{"compound": "NbAl₃ (niobium trialuminide)", "space_group": "I4/mmm", "system": "S bound to the Nb vacancy", "method": "RPBE on rescaled r2SCAN geometries", "remark": "not checked against measurements", "log10 of the vacancy-to-host-atom ratio at which half of the sulfur is trapped at 100 °C": -53.2, "log10 of the vacancy-to-host-atom ratio at which half of the sulfur is trapped at 400 °C": -29.9, "log10 of the vacancy-to-host-atom ratio at which half of the sulfur is trapped at 800 °C": -19.0}